Formula; Space group; Case; Method; Remark; Result
PdAu2Al6; Immm; (001)-oriented surface, 6.3 Å thick layer; r2SCAN; -; γ_surf 1.29 J m⁻²
Sr4GeSeI2; P2/m; neutral vacant iodine site (Va_I) (site 2 of 2), 32-atom supercell, elemental reference states; LDA; doubtful: it includes the strain energy of another functional's geometry; defect formation energy 4.04 eV